{"formula": "amorphous InGaZnO4", "case": "O atom (bonded to 2 In and 1 Ga; 3.41 Å from the defect) at an O vacancy holding one H (charge -1; as H on metal; the missing O was bonded to 1 In, 1 Ga and 1 Zn; nearest metals Ga at 1.4 Å, In at 1.7 Å, Zn at 2.2 Å, Zn at 3.3 Å and In at 3.5 Å)", "xc": "LAK on r2SCAN geometries", "remark": "such values missed their lab check; a learned potential made the glass; metals trap two of the electrons, and in HSE06 such forms are almost never as stable as charge +1", "quadrupole coupling C_Q of ¹⁷O [MHz]": 3.57}